SevenNet-l3i5 (machine-learned potential) gives a lead atom occupying a gallium lattice site in cubic Ga₄Sb₃P (space group P-43m) (1 in 16) a substitution energy E_sub of 0.62 eV.
PBE predicts that S substituting for Te (site 1 of 2) in Zn2SeTe (space group P2) (1 in 6) (remark: doubtful: it includes the strain energy of another functional's geometry) has a substitution energy E_sub of -0.38 eV.
revPBE gives an indium atom occupying a hafnium lattice site in rhombohedral SnHfGe₂ (space group R3m) (1 in 7) (remark: doubtful: it includes the strain energy of another functional's geometry) a substitution energy E_sub of -0.15 eV.
PBEsol gives a cadmium atom occupying a gold lattice site in cubic gold(I) sulfide (space group Pn-3m) (1 in 16) (remark: doubtful: the cells may differ in a second way, such as a distortion that only some of them made, so their differences needn't come from the stated change) a substitution energy E_sub of 0.30 eV.
PBEsol predicts that a tungsten atom occupying a molybdenum lattice site (site 1 of 2) in hexagonal molybdenum mononitride (space group P6₃/mmc) (under -0.8% of biaxial strain in the (0001) plane, 1 in 16) has a substitution energy E_sub of 0.19 eV.
PBE gives a silicon atom occupying a phosphorus lattice site in zinc-blende boron phosphide (1 in 27) a substitution energy E_sub of 1.78 eV.
PBEsol gives an indium atom occupying a titanium lattice site in rutile titanium dioxide (space group P4₂/mnm) (under +1.2% of biaxial strain in the (001) plane, 1 in 8) a substitution energy E_sub of 6.43 eV.
PBE predicts that a bismuth atom occupying a silicon lattice site (6-fold site) in gamma-silicon nitride (space group Fd-3m) (1 in 12) has a substitution energy E_sub of 9.55 eV.
MACE-MPA-0 (machine-learned potential) gives an oxygen atom occupying a carbon lattice site (next to 6 Nb) in rhombohedral ZrNb₃C₄ (space group R-3m) (1 in 16) a substitution energy E_sub of -2.54 eV.
rev-vdW-DF2 gives a nitrogen atom occupying a sulfur lattice site (next to 1 Mo and 2 Ta) in orthorhombic TaMo₂ReS₈ (space group Pmm2) (1 in 16) a substitution energy E_sub of 1.36 eV.
MACE-MPA-0 (machine-learned potential) gives a molybdenum atom occupying a hafnium lattice site in D023 hafnium trialuminide (space group I4/mmm) (1 in 10) a substitution energy E_sub of 0.91 eV.
PBEsol gives a magnesium atom occupying a lithium lattice site in stage-1 LiC₆ (under -3% of biaxial strain in the (0001) plane, 1 in 6) a substitution energy E_sub of 2.13 eV.